Within HISS, Ga on Si's site next to interstitial C in diamond cubic Si in Fd-3m (net spin 0 μB at charge +1 and 1 μB at charge 0, in a metastable form at charge 0) (remark: it has rearranged away from the named sites; other motions may carry the capture; one vibration describes it poorly; from an extrapolated curve; such barriers missed their lab check, and real ones can be far lower) is found to have a nonradiative hole capture barrier in the Marcus approximation, charge state 0 before capture of 0.25 eV.
The reaction O-H* + MoO2Cl2 → O-MoO2Cl* + HCl at a full inhibitor layer of acetylacetone (enol) (bound by Hacac + OH* → C5H7O2* + H2O; 3.0 per nm²) on hydroxylated monoclinic ZrO2(-111) with 4.5 bridging OH nm⁻² (supercell area of 1.33 nm²) was studied in r2SCAN+rVV10, where its reacting H-Cl distance at the transition state equals 1.40 Å, its reacting Mo-O distance at the transition state equals 1.92 Å, its reacting O-H distance at the transition state equals 1.52 Å and its reacting Mo-Cl distance at the transition state equals 2.80 Å.
Within PBE0-D3(BJ)//ωB97X-D3(BJ), the gas-phase dissociative ionization e⁻ + W(CO)5(NCMe) → W(CO)4(NCMe)⁺ + CO + 2 e⁻ (NCMe: acetonitrile) (remark: not checked against measurements) is found to have a thermochemical onset at 0 K of 9.11 eV.
HfNCl2* → HfNCl* + Cl* on Hf/N-terminated HfN(100) was studied in rev-vdW-DF2 (remark: the program warned about an electronic state), where its transition-state Hf–Cl bond length for the bond being broken equals 3.52 Å, its TS imaginary mode frequency with a frozen slab (absolute value) equals 71 cm⁻¹, its net Bader charge of the adsorbate at the transition state equals -1.42 e and its ZPE correction to the forward barrier equals -0.02 eV.
Within transition-state theory on rev-vdW-DF2//r2SCAN+rVV10, methylsilane adsorbed on amorphous Al2O3 with 7.2 OH per nm² (1.11 nm² cell) (remark: not checked against measurements; includes a surface proton's move; one patch of a glass that a learned potential made; the slab has a lower form) is found to have an Arrhenius activation energy E_a,des for desorption of the intact molecule, T = 250 °C of 0.32 eV, a lg(k_des/s⁻¹), molecular desorption, T = 150 °C of 11.8, a lg(k_des/s⁻¹), molecular desorption, T = 250 °C of 12.5 and a lg(k_des/s⁻¹), molecular desorption, T = 350 °C of 13.0.
Within r2SCAN on r2SCAN+rVV10 geometries, an O atom (bonded to C, and to Si of the surface; O-C 1.28 Å, O-surface Si 1.82 Å) of intact adsorbed W(CO)6 on clean CoSi2(111) surface with Si–Co–Si trilayer termination (0.91 nm⁻² coverage) (remark: partly dissociated, with a bond stretched by over 18%; at best metastable, as a reacted form is lower) is found to have a net Bader charge of the oxygen atom in the ground state of -1.32 e, a final-state Bader charge of O, including the core-hole charge of -0.84 e and a core-hole-induced increase in the adsorbate's Bader electron count (overestimates CT) of 0.80.
Within DFT (PBEsol), tetragonal PbTiO3 with a 180° domain wall parallel to (110) (held at its room-temperature lattice) (remark: not checked against measurements) is found to have a wall energy of 156.4 mJ/m², a domain-wall migration barrier per unit area of 70.4 mJ/m² and a polarization change from one side of the DW to the other of 183.8 μC/cm².
Within r2SCAN with half a core hole, an O atom (neighbours Ga at 1.83 Å (which has 4 O), Zn at 2.00 Å (4 O), Ga at 2.07 Å (5 O), Zn at 2.07 Å (5 O)) in amorphous In-Ga-Zn oxide (In:Ga:Zn = 1:1:4) (defect-free, quenched sample 2, rearranged to a lower form, 1 eV broadening, energy scale calibrated to ZnO's measured peak) (remark: such values missed their lab check; a learned potential made the glass) is found to have a photon energy at which the O K-edge absorption cross section first reaches 0.25 Mb of 532.66 eV, a normalized first moment of the O K-edge XAS spectrum over 528–548 eV of 539.26 eV, an O K-edge XANES peak energy (peak 1 of 3) of 534.9 eV, a photon energy of O K-edge absorption peak 2 of 3 of 540.8 eV and an O K-edge absorption peak energy (3rd of 3 peaks) of 544.7 eV.
Al(C2H5)Cl2 adsorbed on Al-terminated RuAl(100) was studied in rev-vdW-DF2 (remark: this method missed its lab check), where its adsorption energy ΔE_ads (exothermic negative) equals -2.27 eV and its formation energy relative to Al(s), CH4(g), HCl(g) and H2(g) equals -3.03 eV.
a bilayer of α-In2Se3 (fourfold side up) on α-In2Se3 (fourfold side down) midway between AbBcA BcAaB and AbBcA CaBbC stacking (site letters run upward through the stack, cations lowercase and anions uppercase) was studied in rev-vdW-DF2 in Quantum ESPRESSO on VASP's geometries (remark: not checked against measurements; sensitive to the choice of valence shells), where its energy relative to AbBcA BcAaB stacking equals 28.93 meV per unit cell.
the elementary step Ir(CH2CHCHCH2)* + * → Ir* + CH2CHCHCH2* on Ir(211) was studied in harmonic transition-state theory on rev-vdW-DF2 (remark: this method missed its lab check on barriers; the barrier may be too low, as DFT didn't follow the whole path; the saddle is mainly another motion than the bond's breaking), where its log10 k_fwd (s⁻¹) at 200 °C equals 2.8, its log10 k_fwd (s⁻¹) at 300 °C equals 4.5, its log10 k_fwd (s⁻¹) at 400 °C equals 5.7 and its log10 of the reverse reaction rate per site in s⁻¹ at unit coverages and 300 °C equals 4.1.
Within r2SCAN+rVV10, the reaction HfBr* + F* + SiBr4(g) → HfBr2* + SiFBr3(g) at a top Hf atom (originally bonded to 6 F) on amorphous HfF4 model (cell area 1.39 nm²) (remark: not checked against measurements; one site of one small amorphous model) is found to have a reaction energy of the ligand's uptake of -0.28 eV.
gaseous BMe2(NHMe) (name: dimethyl(methylamino)borane) was studied in r2SCAN-D4//ωB97X-D3(BJ) (remark: this method's mean absolute error is over its lab check's limit), where its IE_v equals 9.28 eV.
The etch step (*O)HfF3 + HF(g) + H2O(g) → *OH + HfF4(g) + H2O(g) (HF breaking the last Hf-O back bond, with H2O as the proton's relay; once the site has reacted with 2 HF; Hf in place of the reacting Si atom; the site also has a dative bond to *OH) on α-cristobalite SiO2(101) with 4.9 single silanols per nm² (1.63 nm² cell) was studied in HSE06-D3(BJ)//r2SCAN+rVV10 (remark: not checked against measurements; the reference surface relaxed to a lower form), where its overall reaction energy (isolated reactants to isolated products) equals 0.92 eV, its overall reaction energy at the best site identified (reactants and products both separated) equals 0.85 eV, its ΔE_rxn from isolated reactants to adsorbed products (before desorption) equals -1.14 eV and its total desorption energy of the two gaseous products equals 2.07 eV.
Within HSE06 on r2SCAN+rVV10 geometries, B1-phase GaN with In occupying 25% of cation sites (fully relaxed, single Ga36In12N48 SQS) (remark: not checked against measurements) is found to have a valence-band maximum relative to that of the wurtzite phase, aligned at the anions of 0.15 eV and a conduction band minimum relative to that of the wurtzite phase, anion-aligned of 0.06 eV.
Within HSE06 hybrid DFT, an O vacancy near the interface of amorphous Al2O3 on amorphous SiO2 (1.2 Å into the amorphous Al2O3 from interface 1, at a site bonded to 3 Al) (remark: one site in one model) is found to have a net spin magnetic moment in charge state +1 of 1 μB, a R_min(Al-Al) across the vacancy (charge +1) of 2.97 Å and a maximum on-site spin moment from Hirshfeld partitioning, on Al, charge state +1 of 0.27 μB.
Ti on Ge's site in rutile GeO2 in P42/mnm (in its lowest form at each charge) was studied in DD-r2SCAN (remark: not checked against measurements), where its E(0/−1) - E_VBM equals 4.15 eV, its pressure coefficient of ε(0/-1) − E_V equals 17 meV/GPa and its pressure coefficient of E_C − ε(0/-1) equals 35 meV/GPa.
the H2O2-induced oxidation in water of the Si–Ge linkage in a SiH2(OH)–Ge(GeH3)3 cluster representing SiGe (stepwise oxidation mechanism, 3 additional explicit waters, etchant concentration 1 mol/L) was studied in ωB97M-V/SMD//B3LYP-D4 (remark: this method missed its lab check; ωB97M-V's barriers for Ge and SiGe are far above those from measured etch rates), where its gas-phase electronic energy component of the Gibbs free energy of activation at 25 °C equals -39.0 kJ/mol, its solvation contribution to the Gibbs free energy of activation (implicit solvent, 25 °C) equals 63.7 kJ/mol, its ZPE contribution to ΔG‡ at 25 °C equals 3.9 kJ/mol, its ΔH_therm contribution to ΔG‡(25 °C) equals -2.4 kJ/mol and its contribution of the entropy of activation to ΔG‡ at 25 °C (−TΔS‡) equals 60.7 kJ/mol.
Within LDA on r2SCAN+rVV10 geometries, a ferroelectric Pca2_1 Hf0.5Zr0.5O2(001) film sandwiched between W(110) electrodes under short-circuit conditions (8 cation planes thick, ordered alloy, bcc W strained to fit the film, abrupt single-domain model, polarization counted from cubic fluorite, with 1 O added for each outermost cation at its top interface) (remark: not checked against measurements) is found to have a Φ_Bn(P↑) − Φ_Bn(P↓), averaged over both interfaces of -0.48 eV and an energy difference between polarization states (up minus down) of -0.10 J/m2.
Within PBEsol on r2SCAN geometries, the point defect Ru_N in Ti2AlN in P6_3/mmc, No. 194 (remark: not checked against measurements) is found to have an E_sol(Ru) vs. bulk Ru and N2 of 8.17 eV.
Within r2SCAN+rVV10, a freestanding (110)-oriented rutile SnO2 (P42/mnm) film 4 cation layers thick (lateral cell dimensions optimized, as-cut areas used, no adsorbates) (remark: this method missed its lab check) is found to have a cation layer 1–2 spacing change vs. bulk (layer 1 at surface, avg. of both sides) of 1.6 % and a cation layer 2–3 spacing change vs. bulk (layer 1 at surface, avg. of both sides) of 0.5 %.
The reaction Ga(CH3)3(g) → Ga(CH3)2* + CH3* (dissociative adsorption; Ga(CH3)2 goes to the N atom and CH3 to the Al atom) at two bonded surface atoms (bare Al and bare N) on clean GaN(10-10) surface (surface supercell of 1.32 nm²) was studied in HSE06-D3(BJ)//r2SCAN+rVV10 (remark: not checked against measurements), where its reaction energy ΔE, separated reactants → product equals -2.69 eV.
[MoO2(H3SiO4)(OH)(H2O)2](aq) ⇌ [MoO3(H3SiO4)]⁻(aq) + 2 H2O + H⁺(aq) (ligand, in any protonation state: silicate) was studied in r2SCAN-D4/SMD//B3LYP-D4 with 12 explicit outer waters (remark: the same calculation in ωB97M-V/SMD missed its lab check; the method's mean absolute error on like measurements is 2.6 log units), where its pKa value at 25 °C equals 0.4.
Al at the Cu(001)/TiN(001) coincidence interface (Cu replaced by a solute atom 0.8 Å from the interface, coverage one solute per 0.83 nm², 13 and 9 surface cells matched, relative rotation 33.7°, TiN strained 1.5% and 1.5%) was studied in r2SCAN meta-GGA (remark: not checked against measurements; an idealized interface, with no sites tried inside the TiN), where its E_seg vs. substitutional solute in bulk Cu (E_seg < 0: segregation favored) equals -0.15 eV.